formula & system & method & remark & result \\
\hline
α-cristobalite SiO2(101) with 4.9 single silanols per nm² & etch step (*CH2)SiF2(CH3) + HF(g) + NH3(g) → *CH3 + NH3(g) + SiF3(CH3)(g) (HF breaking the last Si-C back bond, with NH3 as the proton's relay), 1.63 nm² cell & HSE06-D3(BJ)//r²SCAN+rVV10 & not checked against measurements; a proton is already shared or passed in the adsorbed state & co-adsorption energy of both molecules before reaction (negative if bound) -1.66 eV \\
m-HfO2(-111) surface, modified from bare by replacing O with 2 F (3.1 nm⁻²) & recoil ejection of Hf from the surface, θ = 0° kick along the outward normal to Hf, anchored by 4 Hf-O and 3 Hf-F bonds, 1.78 Å below the highest atom, 1.31 nm² cell, 0 K & RPBE on r²SCAN geometries & not checked against measurements & frozen-atom removal energy (to take neutral Hf far away with every atom frozen) 23.42 eV \\